First-principles data

formula & system & method & remark & nuclear quadrupole coupling constant C_Q of ¹⁷O [MHz] & electric field gradient asymmetry parameter \\
\hline
InGaZnO₄ quenched into the amorphous state at 270 K ps⁻¹ & O atom (bonded to 2 In and 2 Zn; 3.20 Å from the defect) at interstitial H (charge +1; as a hydroxyl; nearest metals Ga at 2.4 Å, In at 2.6 Å, In at 2.8 Å, Zn at 2.9 Å and Ga at 3.1 Å) & r2SCAN meta-GGA & such values missed their lab check; a learned potential made the glass & -2.34 & 0.62 \\